Simulation summary

LaAuSn in P63mc, (11-20) surface, 9.5 Å film by r2SCAN (remark: doubtful: it includes the strain energy of another functional's geometry) -> surface energy 1.1 J/m2
BiIn₂Ti₅(100) in I4/mmm, 10.4 Å thick by vdW-DF3-opt2 (remark: doubtful: it includes the strain energy of another functional's geometry) -> surface energy 1.5 J/m2
BiLaO₃(100) in Pnma, 12.9 Å thick by BEEF-vdW (remark: doubtful: it includes the strain energy of another functional's geometry) -> surface energy 0.7 J/m2
Pb₃Ba(0001) in R-3m, 22.9 Å thick by optB88-vdW (remark: doubtful: it includes the strain energy of another functional's geometry) -> surface energy 0.5 J/m2
MgTi2C in R3m, (11-20) surface, 4.6 Å film by r2SCAN -> surface energy 2.2 J/m2
SnCu₂Tl₂Se₄(110) in Fmm2, 4.0 Å thick by HSE06 -> surface energy 0.2 J/m2
Cu₂BaSi(10-10) in P6₃/mmc, 3.6 Å thick by r2SCAN -> surface energy 1.1 J/m2
Ni₂Co₃Ir(11-20) in P3m1, 7.7 Å thick by PBEsol -> surface energy 2.8 J/m2